| formula | symmetry | case | expt. | theory | remark | result |
|---|---|---|---|---|---|---|
| Au6In5 | C2/m | -3% uniaxial strain along [100] | - | r2SCAN meta-GGA | - | a 27.93 angstrom; lattice parameter b 4.542 angstrom; c-axis length 3.668 angstrom; mass density 12.56 g cm⁻³; mean nearest-neighbour distance 2.736 angstrom; shortest Au–X distance (X in the first shell) 2.729 angstrom |
| W₂SrBaO₈ | I4̄, tetragonal | - | - | HSE06 hybrid DFT | - | calculated direct band gap 6.171 eV; hole effective mass (harmonic mean over directions) 2.728 m0 |
| NaLaCa₂Se₄ | Cmmm, orthorhombic | in the unit cell of Ca₂LaAgSe₄ | - | HSE06 hybrid DFT | - | mean nearest-neighbour distance 2.976 angstrom; average Na-site bond length (6 nearest neighbors) 2.997 angstrom |
| ordered HfTe₀.₂₅Se₀.₇₅ | Cc, monoclinic | ordering with Cc symmetry, 50% of pairs unlike | - | GGA-PBEsol | - | calculated electronic band gap 0.00 eV |
| C₁₀H₁₈ | P2₁/c, monoclinic | at 1.5 gigapascals | - | rVV10 | - | average electron effective mass 1.60 m0 |
| Hg₂Cd₅Se₂Te₅ | R3m, rhombohedral | - | - | SevenNet-l3i5+D3(BJ) (machine-learned potential) | - | cell volume per atom 33.1 A^3/atom |
| GeGa₂Se₄ | - | free-standing 2D crystal | - | DFT-LDA | doubtful | work function 5.40 eV |
| ZrPb₂O₂Se₂ | I4/mmm, tetragonal | - | - | SOGGA | - | cell volume per atom 19.7 A^3/atom |
| Ru₃WNbV | P4mm, tetragonal | - | - | PET-MAD-S 1.6 (machine-learned potential) | - | C44 38.81 GPa; Voigt-Reuss-Hill Poisson ratio ν_VRH 0.381; polycrystalline longitudinal elastic wave velocity v_l 4.977 km/s; polycrystalline shear wave velocity 2.185 km/s; Θ_D (elastic) 299.7 K |
| Al₃Ta₂ | Cmcm, orthorhombic | at 5 gigapascals | - | GGA-PBEsol | - | mean density of states in a window of roughly ±0.2 eV centred on E_F 0.568 states/eV per atom |
| BeHg₃S₄ | Amm2, orthorhombic | - | - | HSE06 hybrid DFT | - | calculated direct band gap 1.206 eV |
| ReHf₂S₃Se₃ | Cm, monoclinic | biaxial ε_∥ = +1%, (001) plane | - | rVV10 | - | mean density of states in a window of roughly ±0.2 eV centred on E_F 0.238 states/eV per atom; ΔE vs. the undeformed cell 1.282 meV per atom; average in-plane stress (tensile positive) 0.920 GPa |
| Ge₆Si₅C₅ | Cm, monoclinic | - | - | r2SCAN meta-GGA | - | cell volume per atom 14.7 A^3/atom |
| VPbO₃ | P2₁/m, monoclinic | FM | - | PBEsol+SOC | - | magnetic moment per atom 0.20 μ_B/atom |
| Ru2AlB2 | Cmmm | - | - | PBEsol+SOC | - | mean density of states in a window of roughly ±0.2 eV centred on E_F 0.334 states/eV per atom |
| Al₃Ga₂InSb₆ | R3, rhombohedral | - | - | GGA-PBEsol | doubtful: the gap is so narrow that the bands may be inverted | average electron effective mass 0.04 m0 |
| Cu₂Ba₂AsSbF₂ | P4mm, tetragonal | biaxial ε_∥ = -2.4%, (001) plane | - | PET-MAD-S 1.6 (machine-learned potential) | - | ΔE vs. the undeformed cell 4.205 meV per atom; average in-plane stress (tensile positive) -1.358 GPa |
| AgF | - | free-standing 2D crystal | - | DFT-LDA | - | formation enthalpy -0.87 eV/atom |
| Bi3Sb2S2 | C2/m | - | - | DFT-LDA | doubtful: it includes the strain energy of another functional's geometry | formation enthalpy -0.13 eV/atom |
| PbMn2Cl6 | P-31m | -2% uniaxial strain along [0001] | - | DFT-LDA | - | calculated electronic band gap 1.35 eV |
| Y₂Ge₃Si₂ | C2/m, monoclinic | - | - | GGA-PBEsol | - | bulk modulus B_0 82 GPa |
| zinc-blende Si₀.₅Sn₀.₅ | - | - | - | r2SCAN+SOC | - | cell volume per atom 27.4 A^3/atom |
| Pt₂PdSbTe | P2₁/m, monoclinic | - | - | r2SCAN meta-GGA | - | mass density 12.16 g cm⁻³; mean nearest-neighbour distance 2.620 angstrom; a 6.441 angstrom; lattice parameter b 4.035 angstrom; c-axis length 7.842 angstrom; conventional unit cell angle β 90.80 degrees |
| CuRuMoW | Pmm2, orthorhombic | at 2.5 gigapascals | - | r2SCAN meta-GGA | - | d_max from W to its first coordination shell 2.750 angstrom; dilatation ΔV/V -0.893 % |
| BaPd3O4 | Cmmm | - | - | r2SCAN meta-GGA | - | mean density of states in a window of roughly ±0.2 eV centred on E_F 0.530 states/eV per atom |
| PtNbTi₂ | Ama2, orthorhombic | - | - | r2SCAN meta-GGA | - | mass density 9.778 g cm⁻³; mean nearest-neighbour distance 2.602 angstrom; a 5.091 angstrom; lattice parameter b 7.161 angstrom; c-axis length 7.150 angstrom; average Nb-site bond length (14 nearest neighbors) 2.951 angstrom |
| cubic perovskite TiPbO₃ | - | - | - | HSE06 hybrid DFT | - | calculated direct band gap 2.737 eV; optical transition energy (median) 6.925 eV |
| Nb₄Ta₃ | I4/mmm, tetragonal | - | - | GGA-PBEsol | - | cell volume per atom 17.6 A^3/atom |
| Ga₂Fe₁₂SiGe | I4/mmm, tetragonal | FM | - | r2SCAN meta-GGA | - | magnetic moment per atom 1.74 μ_B/atom |
| LaFe2CoC | P4/mmm | - | - | HSE06 hybrid DFT | doubtful: the cell isn't fully relaxed | magnetic moment per atom 1.26 μ_B/atom |
| NiPt₂Ta | I4/mmm, tetragonal | under uniaxial strain of +1% in the [001] direction | - | r2SCAN meta-GGA | - | average Poisson strain -0.350 % |
| alpha-KrF₂ | I4/mmm, tetragonal | - | KrF2 (solid): formation enthalpy 15.5 kJ/mol, or 0.0535 eV/atom (298 K) | rVV10 | - | formation enthalpy -0.18 eV/atom |